At the ωB97X-D3(BJ) level, the transition state of the gas-phase protolysis Al(CH3)F2 + HF → AlF3 + CH4 (singlet path) shows a bond-forming H···C distance of 1.60 angstrom and a Mayer bond order of the developing hydrogen–carbon bond of 0.28. According to r2SCAN+rVV10, the reaction N-Ta(NtBu)(NEt2)2* + N2H4 → N-Ta(NtBu)(NEt2)(NHNH2)* + HNEt2 (co-reactant's ligand exchange; following N-H* + Ta(NtBu)(NEt2)3 → N-Ta(NtBu)(NEt2)2* + HNEt2; the grafted Ta is bonded to one NH of the surface) on (0001) face of β-Si3N4 bearing 6.0 NH2 and 6.0 NH per 100 Å² (simulation cell of area 1.50 nm²) (remark: not checked against measurements; includes a rearrangement after desorption) has a desorption energy of the gas-phase product of -0.21 eV. At the LAK on r2SCAN geometries level, a Ga atom (bonded to 4 O; 3.03 Å from the defect) at an O vacancy (charge +2; the missing O was bonded to 2 Ga and 1 Zn; nearest metals Ga at 2.1 Å, Ga at 2.4 Å, Ga at 2.8 Å, Ga at 3.0 Å and Zn at 3.2 Å) in amorphous In-Ga-Zn oxide (In:Ga:Zn = 1:4:1) (remark: such values missed their lab check; a learned potential made the glass) shows a C_Q (e²qQ/h) of ⁷¹Ga of -32.3 MHz. According to r2SCAN+rVV10, the reaction Si-O + H2 → Si-H + H-O of one molecule with one Si-O bond in densified a-SiO2 (molecule alongside, prior to cleavage of one 1.65 Å bond chosen for its low-lying saddle point, between the attacked Si (bonded to 4 O) and the leaving O (bonded to 2 Si, angle at O 123°)) (remark: the glass is a bond-switching model) has a Bader charge on the attacked Si atom of 3.26 e, a Bader charge q(O) of the leaving atom of -1.62 e, a partial charge (Bader) on the attacking H of the molecule of -0.02 e and a Bader charge on the transferred H atom of 0.02 e. According to ωB97X-D3(BJ), the gas-phase abstraction Sc(Me-amd)3 + CH3 → Sc(CH3NC(CH2)NCH3)(Me-amd)2 + CH4 (Me-amd: N,N'-dimethylacetamidinate) has a first product's Hirshfeld charge on scandium of 0.52 e, an interatomic distance R(C-H) of the newly created bond in the second product of 1.10 angstrom, a Mayer bond order of the new C-H bond in the second product of 1.00 and a partial atomic charge of carbon in the second product (Hirshfeld method) of -0.17 e. According to LAK on r2SCAN geometries, an O atom (bonded to 3 Ga; 3.86 Å from the defect) at an O vacancy holding one H (charge -1; as H on metal; the missing O was bonded to 3 In and 1 Ga; nearest metals Ga at 1.5 Å, In at 2.4 Å, In at 2.4 Å, In at 2.5 Å and Ga at 3.6 Å) in amorphous In-Ga mixed oxide with a molar In-to-Ga ratio of 1:1 (remark: such values missed their lab check; a learned potential made the glass; it may ionize in a larger cell; metals trap two of the electrons, and in HSE06 such forms are almost never as stable as charge +1) has a C_Q(¹⁷O) of 5.38 MHz. According to r2SCAN+rVV10, a SnGeSSe monolayer of the SnS structure type whose top side carries Ge and S and whose bottom side carries Sn and Se (polar distortion along zigzag, clamped to the polar-phase lattice constants) (remark: not checked against measurements) has a total energy with respect to the polar structure of 525.01 meV per 4-atom cell. According to HSE06, a Mn–N defect pair (Mn(Ga)–N(i)) in gallium(III) nitride (GaN) (charge 0, spin 5/2, about C1 symmetry, nucleus: N with 1 N at 1.30 Å, 2 Ga at 1.96 to 1.98 Å and 1 Mn at 2.01 Å, part of the defect, 2.01 Å from the atom with the most spin) (remark: a state with opposed spins is lower; not HSE06's ground state) has a ¹⁴N HFC principal value A_ii (lowest in magnitude) of -0.96 MHz, a ¹⁴N A-tensor eigenvalue of intermediate magnitude of -4.62 MHz, a ¹⁴N hyperfine A-tensor eigenvalue with the largest absolute value of 6.06 MHz and a core spin-polarisation contribution to the ¹⁴N Fermi contact term of -0.97 MHz. According to ωB97M-V/SMD//B3LYP-D4, the cleavage of the Si–O bond by aqueous F⁻ in the Si(OH)F2-OSiH3 cluster model of SiO2 (associative pathway, 4 additional explicit waters, etchant concentration 1 mol/L) (remark: this method missed its lab check) has an E_el(reactant complex) − E_el(separated reactants) of -50.3 kJ/mol, an electronic energy change from the separated reactants to the first intermediate (adduct) of -93.8 kJ/mol, a TS2 electronic energy referenced to the free reactants (Si-O bond-forming step) of -61.9 kJ/mol, an E_el(INT2, adduct) − E_el(separated reactants) of -73.8 kJ/mol, a ΔE(TS3) vs. separated reactants (2 H transfers) of -29.2 kJ/mol and an electronic energy ΔE of the third reaction intermediate (adduct) measured from the separated reactants of -35.7 kJ/mol. At the r2SCAN+rVV10//rev-vdW-DF2 level, Cu(hfac)2 adsorbed on Al-terminated θ-CuAl2(001) precovered with 10.9 H per nm² (1.83 nm² cell, hfac: hexafluoroacetylacetonate) (remark: the same calculation in rev-vdW-DF2 missed its lab check on clean surfaces; the surface itself rearranges; the layer rearranges into a higher form than its reference, and a lower one may exist; it may split as it lands) shows an adsorption energy, with more negative values meaning stronger binding of -4.98 eV and a ΔE_ads relative to the clean surface (positive = weaker adsorption) of 1.52 eV. At the r2SCAN+rVV10 level, the reaction Al-O + H2 → Al-H + H-O of one molecule with one Al-O bond in Al2SiO5 glass (at one representative 1.87 Å Al–O bond, attacked Al coordinated by 5 O, leaving O by 4 Al at 84°, 123° and 138° to that bond) (remark: a learned potential made the glass; other bonds change too) shows a zero-point vibrational energy correction to the reaction energy (isolated molecule and bare glass as reactants) of 0.29 eV. According to r2SCAN with HSE06 band edges, vanadium incorporated on the Ti sublattice in tetragonal perovskite BTO (remark: the perfect host is probably unstable at 0 K; such peaks were too low in GaN; this method missed its lab check on levels) has a PL peak position for radiative hole capture by the 0 charge state of 1.30 eV. According to r2SCAN+rVV10//rev-vdW-DF2, the reaction H2O* + F* → HF* + OH* on Rh(100) (remark: the same calculation in rev-vdW-DF2 missed its lab check; a lower minimum lies just before the saddle; no saddle was found on the path) has a peak energy of the proposed reaction pathway with respect to the separately adsorbed reactants of 0.24 eV. At the PBEsol on HSE06 geometries level, a F–W defect pair (F(O)–W(Hf)) in HZO (HfZrO4) (Pc) (polar orthorhombic phase, Hf and Zr in alternate (001) planes, charge -1, spin 1, on the O site with 2 Hf and 1 Zr at a mean 2.11 Å, about C1 symmetry, nucleus: Zr with 7 O at 2.04 to 2.28 Å, 3.39 Å from the atom with the most spin) (remark: hardly checked against measurements for such a metal; the isotropic part is numerically unsure by about 3 MHz; the isotropic part lacks core polarization) shows a ⁹¹Zr isotropic hyperfine coupling constant of -10.9 MHz. At the HSE06 level, a Si–vacancy defect pair (Si(In)–v(P)) in indium(III) phosphide (InP) (most favourable atomic arrangement for each defect charge) (remark: the pair may not be bound) shows a (2+/+) CTL above the VBM of 0.67 eV, a pressure coefficient of the (+2/+1) transition level relative to the valence band maximum of -123 meV/GPa and a pressure dependence of the (+2/+1) level depth below E_C, d(E_C − E_T)/dP of 211 meV/GPa. At the r2SCAN on rescaled PBEsol geometries level, an unsupported Ø 0.73 nm nanowire with [100] axial orientation, made of nickel (Ni) (Fm-3m) (periodic cell containing 14 atoms) (remark: not checked against measurements) shows a formation energy per atom relative to the parent bulk crystal at 0 K of 0.989 eV per atom and an effective surface energy γ_eff at 0 K (excess energy per nominal area) of 2.77 J m⁻².